When ZrCp(NMe2)3 adsorbed on bare TiN(100) (adsorbed as the whole molecule, 0.86 per square nanometre) is calculated with r2SCAN+rVV10, the slab deformation energy is 0.76 eV, the ΔE_def of the adsorbate is 2.85 eV, the interaction energy of the deformed adsorbate and surface is -6.00 eV and the nonlocal dispersion contribution to the adsorption energy is -1.33 eV.
We ran r2SCAN+rVV10 on Cr(CO)6 adsorbed on Ru(0001), with a quarter layer of O in hcp hollows (2×2) (coverage 0.99 per nm², intact) (remark: at best metastable, as a reacted form is lower in r2SCAN+rVV10) and found that its slab deformation energy is 0.91 eV, its ΔE_def of the adsorbate is 3.09 eV, its interaction energy of the deformed adsorbate and surface is -7.10 eV and its nonlocal dispersion contribution to the adsorption energy is -1.11 eV.
When MeOH adsorbed on bare rutile TiO2(110) (coverage 0.87 per nm², intact) is calculated with r2SCAN+rVV10, the slab deformation energy is 0.30 eV, the ΔE_def of the adsorbate is 0.04 eV, the interaction energy of the deformed adsorbate and surface is -1.72 eV, the nonlocal dispersion contribution to the adsorption energy is -0.24 eV, the ΔE_ZPE on adsorption is 0.08 eV and the highest harmonic wavenumber of the adsorbate is 3306 cm-1.
When SiMe3Cl adsorbed on hydroxylated monoclinic HfO2(001), with 7.6 bridging OH per nm² (adsorbed as the whole molecule, 0.95 per square nanometre) is calculated with r2SCAN+rVV10 (remark: at best metastable, as a reacted form is lower in r2SCAN+rVV10), the slab deformation energy is 0.08 eV, the ΔE_def of the adsorbate is 0.03 eV, the interaction energy of the deformed adsorbate and surface is -0.77 eV and the nonlocal dispersion contribution to the adsorption energy is -0.36 eV.